First-principles data

Compound & Case & Method & Remark & Thermodynamic threshold (T = 0 K) [eV] \\
\hline
gas-phase dissociative electron attachment e⁻ + Ir(Me-amd)2 → Ir(Me-amd) + Me-amd⁻ & Me-amd: N,N'-dimethylacetamidinato & ωB97M-V//ωB97X-D3(BJ) & not checked against measurements & 3.32 \\
gas-phase DEA reaction MoSF2 + e⁻ → MoSF⁻ + F & - & B2GP-PLYP-D3(BJ)//ωB97X-D3(BJ) & not checked against measurements; spin-contaminated; a ground state's spin is unsure & 3.67 \\
gas-phase dissociative ionization e⁻ + SnH2(PMe3) → SnH2 + PMe3⁺ + 2 e⁻ & - & PBE0-D3(BJ)//ωB97X-D3(BJ) & not checked against measurements & 8.88 \\
the gas-phase dissociative electron attachment e⁻ + IrMeCl → IrCl + CH3⁻ & - & r2SCAN-D4//ωB97X-D3(BJ) & not checked against measurements; a ground state's spin is unsure & 2.76 \\
the gas-phase dissociative electron attachment e⁻ + AlH3(NEtMe2) → AlH2(NEtMe2)⁻ + H & - & PBE0-D3(BJ)//ωB97X-D3(BJ) & not checked against measurements & 3.32 \\
WO + I⁻ channel of DEA to gaseous WOI & - & B2GP-PLYP-D3(BJ)//ωB97X-D3(BJ) & not checked against measurements; a ground state's spin is unsure & 0.27 \\
gas-phase electron-impact dissociative ionization GeBrI + e⁻ → I⁺ + GeBr + 2e⁻ & - & B2GP-PLYP-D3(BJ)//ωB97X-D3(BJ) & not checked against measurements & 13.04 \\
dissociative electron ionisation of an isolated CCl2Br2 molecule into CCl2Br⁺, atomic bromine and 2 outgoing electrons & - & CCSD(T)//ωB97X-D3(BJ) & - & 10.24 \\
gas-phase dissociative electron attachment e⁻ + PH(NMe2) → P(NMe2) + H⁻ & - & ωB97M-V//ωB97X-D3(BJ) & not checked against measurements & 2.33 \\
gas-phase ion-pair formation e⁻ + ZnEt(NMe2) → ZnEt⁺ + NMe2⁻ + e⁻ & - & r2SCAN-D4//ωB97X-D3(BJ) & not checked against measurements & 9.38 \\
gas-phase dissociative electron attachment e⁻ + FeCpMe(CO) → FeMe(CO)⁻ + Cp & - & B2GP-PLYP-D3(BJ)//ωB97X-D3(BJ) & not checked against measurements & 2.62 \\
gas-phase electron-impact dissociative ionization CHF2CN + e⁻ → H⁺ + CF2CN + 2e⁻ & parent molecule: difluoroacetonitrile & B2GP-PLYP-D3(BJ)//ωB97X-D3(BJ) & this method's mean absolute error is over its lab check's limit & 17.63 \\